At the DFT (r2SCAN) level, GaNiV in P-6m2, hexagonal shows a lattice constant a of 4.074 Å, a lattice constant c of 2.626 Å, a density of 7.891 g/cm³, a mean distance to the nearest neighbour of 2.443 Å and a shortest distance between two atoms of 2.352 Å.
At the DFT (r2SCAN) level, Cl incorporated on the O sublattice (next to 1 Hf and 2 Sn) in HfO4Sn in Pmmm, orthorhombic (doped with 12.5% chlorine) shows a lattice constant a of 3.252 Å, a lattice constant b of 6.812 Å, a lattice constant c of 8.117 Å, a mean distance from the doped site to its 3 nearest neighbours of 2.679 Å and a change in volume per atom of 21.34 %.
At the DFT-PBEsol level, Se substituting for Cl in NaCl in Immm (under +0.75% of biaxial strain in the (110) plane, 1 in 16) shows a lattice constant a of 3.990 Å, a lattice constant b of 3.997 Å, a lattice constant c of 5.653 Å, a mean distance from the doped site to its 6 nearest neighbours of 2.914 Å and a change in volume per atom of 1.630 %.
In the lab, Cl6Cs2LaNa (Fm-3m) shows a = 10.992 Å (elpasolite (cubic K2NaAlF6 type), powder X-ray diffraction). In the lab, Cl6Cs2LaNa (elpasolite, Fm-3m) shows a density of 3.26 g/cm³ (single crystal, Ce-doped). At the DFT-PBEsol level, elpasolite Cl6Cs2LaNa in Fm-3m, cubic shows a lattice constant a of 10.91 Å, a density of 3.279 g/cm³, a mean distance to the nearest neighbour of 2.947 Å and a mean distance from Cl to its 2 nearest neighbours of 2.727 Å.
According to hybrid DFT (HSE06), AlB4N5 in I-4, tetragonal has a lattice constant a of 5.921 Å and a lattice constant c of 3.778 Å.
When O4PSc (I41/amd) is measured, a = 6.578, c = 5.796 Å (tetragonal) and the density is 3.7 g/cm³ (tetragonal). According to DFT-PBEsol, xenotime-type O4PSc has a lattice constant a of 6.585 Å, a lattice constant c of 5.787 Å, a density of 3.704 g/cm³, a mean distance to the nearest neighbour of 1.646 Å and a mean distance from Sc to its 8 nearest neighbours of 2.201 Å.
At the DFT (r2SCAN) level, Cs2F5Hg in P4/mmm, tetragonal shows a lattice constant a of 6.376 Å and a lattice constant c of 4.593 Å.
At the DFT (r2SCAN) level, Ni incorporated on the Cu sublattice in Cu2Mg3Y3Zn in P31m, trigonal (substituted fraction x = 1/6) shows a lattice constant a of 7.481 Å, a lattice constant c of 4.009 Å, a mean distance from the doped site to its 9 nearest neighbours of 2.922 Å and a change in volume per atom of -0.696 %.
According to hybrid DFT (HSE06), MgNiO3 in R-3 has a lattice constant a of 4.856 Å, a lattice constant c of 13.53 Å, a density of 4.724 g/cm³, a mean distance to the nearest neighbour of 1.869 Å and a shortest distance between two atoms of 1.840 Å.
According to DFT (r2SCAN), F incorporated on the O sublattice (site 4 of 4) in Mg3O7Zn4 in Imm2, orthorhombic (substituted fraction x = 1/14) has a lattice constant a of 3.252 Å, a lattice constant b of 22.75 Å, a lattice constant c of 4.574 Å, a mean distance from the doped site to its 4 nearest neighbours of 2.156 Å and a change in volume per atom of 2.346 %.
According to r2SCAN+D3(BJ), BrINbSe2 in P-1, triclinic has a lattice constant a of 6.783 Å, a lattice constant b of 6.936 Å and a lattice constant c of 7.715 Å.
At the DFT-PBEsol level, As2CuFeO6 in R3, rhombohedral shows a lattice constant a of 5.365 Å, a lattice constant c of 13.96 Å, a density of 5.226 g/cm³, a mean distance to the nearest neighbour of 1.877 Å and a mean distance from As to its 3 nearest neighbours of 1.878 Å.